Computed values

At the r2SCAN+rVV10 level, the reaction Si-N + HCl → Si-Cl + H-N of one molecule with one Si-N bond in a-SiCN:H (39 at.% H, Si36N22C28H54) (at one 1.79 Å bond picked for a low product and as typical, with the attacked Si bonded to 4 N, and the leaving N to 3 Si at angles of 112° and 127° to the bond, with the molecule beside it, before it reacts) (remark: the glass is a bond-switching model) shows a distance from the attacked Si to the leaving N of 1.79 Å, a distance from the attacked Si to the molecule's Cl of 3.96 Å, a distance from the molecule's Cl to the transferred H of 1.29 Å and a distance from the leaving N to the transferred H of 5.08 Å. At the r2SCAN+rVV10 level, the reaction Si-N + H2O → Si-OH + H-N of one molecule with one Si-N bond in a-Si4O5N2 (at one 1.84 Å bond picked for a low transition state and for a low product, with the attacked Si bonded to 3 O and 1 N, and the leaving N to 3 Si at angles of 110° and 142° to the bond, with the molecule beside it, before it reacts) (remark: a learned potential made the glass) shows a distance from the attacked Si to the leaving N of 1.96 Å, a distance from the attacked Si to the molecule's O of 1.87 Å, a distance from the molecule's O to the transferred H of 0.99 Å and a distance from the leaving N to the transferred H of 3.36 Å. At the r2SCAN+rVV10 level, the reaction Si-N + H2O → Si-OH + H-N of one molecule with one Si-N bond in amorphous Si52N56H16 (a model of Si-rich SiN:H at 13 at.% H concentration) (at one 1.75 Å bond picked as typical, with the attacked Si bonded to 1 H and 3 N, and the leaving N to 3 Si at angles of 108° and 125° to the bond, in the product) (remark: the glass is a bond-switching model; the attacked bond doesn't fully break) shows a distance from the attacked Si to the leaving N of 1.93 Å, a distance from the attacked Si to the molecule's O of 1.75 Å, a distance from the molecule's O to the transferred H of 2.15 Å and a distance from the leaving N to the transferred H of 1.03 Å. According to r2SCAN+rVV10, the reaction Si-N + CH3OH → Si-OCH3 + H-N of one molecule with one Si-N bond in hydrogenated amorphous silicon nitride (SiN:H) with 20% H (modelled as Si44N62H26) (at one 1.79 Å bond picked for a low transition state and for a low product, with the attacked Si bonded to 1 H and 3 N, and the leaving N to 1 H and 2 Si at angles of 109° and 136° to the bond, with the molecule beside it, before it reacts) (remark: the glass is a bond-switching model) has a distance from the attacked Si to the leaving N of 1.91 Å, a distance from the attacked Si to the molecule's O of 1.86 Å, a distance from the molecule's O to the transferred H of 1.01 Å and a distance from the leaving N to the transferred H of 1.77 Å.